Simulation summary

According to rev-vdW-DF2//r2SCAN+rVV10, MoCl5 adsorbed on a full inhibitor layer of diethyl sulfide (bound by Et2S → C2H5S* + C2H5*; 2.2 per nm²) on bare TiN(100) (1.78 nm² cell) (remark: not checked against measurements) has an adsorption energy of the intact molecule, negative when bound of -2.94 eV.

According to rev-vdW-DF2//r2SCAN+rVV10, SiH2I2 adsorbed on a full inhibitor layer of (dimethylamino)trimethylsilane (bound by SiMe3(NMe2) + H* → SiC3H9* + C2H7N; 2.8 per nm²), less one molecule per cell, on amorphous SiO2 with 4.1 OH/nm² (1.45 nm² periodic slab model) (remark: not checked against measurements; one patch of a glass that a learned potential made; the slab has a lower form) has an adsorption energy of the intact molecule, negative when bound of -0.48 eV.

According to r2SCAN+rVV10, H2O adsorbed on a full inhibitor layer of (diethylamino)trimethylsilane (bound by SiMe3(NEt2) → SiC7H18N* + ½ H2; 2.0 per nm²) on bare W(110) (1.48 nm² cell) (remark: this method missed its lab check on layers' densities and losses) has an adsorption energy of the intact molecule, negative when bound of -0.32 eV.

According to rev-vdW-DF2//r2SCAN+rVV10, bis(cyclopentadienyl)cobalt adsorbed on amorphous HfO2 with 6.7 OH/nm² (1.19 nm² periodic slab model) (remark: not checked against measurements; one patch of a glass that a learned potential made) has an adsorption energy of the intact molecule, negative when bound of -0.90 eV.

At the optB88-vdW//r2SCAN+rVV10 level, (2,4-dimethylpentadienyl)(ethylcyclopentadienyl)ruthenium adsorbed on a full inhibitor layer of butanethiol (bound by BuSH → C4H9S* + ½ H2; 6.1 per nm²), less one molecule per cell, on bare Cu(111) (1.48 nm² cell) (remark: not checked against measurements) shows an adsorption energy of the intact molecule, negative when bound of -0.84 eV.

According to optB88-vdW//r2SCAN+rVV10, tricarbonyl(trimethylenemethane)ruthenium adsorbed on a full inhibitor layer of 1,3-diisopropylimidazol-2-ylidene (bound by IiPr → C9H15N2* + ½ H2; 1.9 per nm²), less one molecule per cell, on clean ruthenium (0001) surface (1.57 nm² periodic slab model) (remark: not checked against measurements) has an adsorption energy of the intact molecule, negative when bound of -3.16 eV.